First-principles data

formula  space group  case  expt.  theory  remark  calculated electronic band gap [eV]
ZrPd2In  -  (110) surface slab, thickness ≈ 7 Å, Pb substituted for the outermost In  -  hybrid DFT (HSE06)  -  0.00
FeCo5Ni12  Cmmm, No. 65  (100)-oriented surface, 10.4 Å slab  -  hybrid DFT (HSE06)  -  0.00
Co8In  I4/mmm, No. 139  -  -  DFT (r2SCAN)  -  0.00
TlCuBiCl6  C2, No. 5  (100)-oriented surface, 3.5 Å slab  -  hybrid DFT (HSE06)  -  2.30
MnIn  P4/mmm, No. 123  -  -  hybrid DFT (HSE06)  -  0.00
TiSnPtS6  R3, No. 146  two-dimensional structure, 3-layer-thick film  -  DFT (LDA)  doubtful: the cells may differ in a second way, such as a distortion that only some of them made, so their differences needn't come from the stated change  0.65
layered LiRhO2  R-3m  (11-20) surface, 9.1 Å film  -  DFT (LDA)  -  0.00
RhIn2  Fm-3m, No. 225  (110)-oriented surface, 11.1 Å slab  -  optB88-vdW  -  0.00
ZrMoO4  I41/amd  (110) surface, 5.3 Å film  -  DFT (r2SCAN)  -  1.17
Pd6MnNiS8  P2/m  -  -  DFT (PBEsol)  -  0.00
Ag2HgGeTe4  I-42m, No. 121  (100)-oriented surface, 9.5 Å slab  -  hybrid DFT (HSE06)  -  0.70
Ni3Al  Pmmn, No. 59  (001)-oriented surface, 12.8 Å slab  bulk Ni3Al (Cu3Au type, Pm-3m): band gap = 0 eV (a metal, no gap)  DFT (LDA)  -  0.00
Sc6SiSe3S2  C2/m, No. 12  -  -  HSEsol  -  0.00
B2PAs  I-42d  (110) surface, 9.8 Å film  -  HISS  -  1.62
Al3InNPAs2  Pmm2, No. 25  -  -  M06-SX  -  1.08
InAsS3Se  P1, No. 1  -  -  TASK  -  2.50